DFT results

Crystal, System, Method, Remark, "Inter-sample standard deviation of the lowest formation energy plus the long-range migration barrier, charge state +1 [eV]"
interstitial H in amorphous Sn-Zn oxide (Sn:Zn = 1:2), "Fermi level at the conduction band minimum, against ½H2", HSE06, "a learned potential made the glass; the activation energy is too high, to judge by measurements on In-Ga-Zn oxides", 0.14